First-principles data

## monoclinic HgAg2SiS3Se (space group #8)
DFT-HSE06 results
shortest distance between two atoms: 2.132 Å

## CoCu8 (space group I4/mmm), (001) surface, 7.1 Å film
r2SCAN+rVV10 results
net moment: 0.2 μB/atom

## monoclinic Al2Ga6NP7 (space group #6), neutral vacancy on the phosphorus sublattice (VP) (site 5 of 7), 32-atom supercell
r2SCAN+D4 results
remark: doubtful
net spin moment of the cell: 0.334 μB
largest spin moment on one atom: 0.059 μB

## orthorhombic Ni3Fr2S4 (space group #69), (110) surface, thickness t = 10.1 Å
HISS results
net moment: 0.1 μB/atom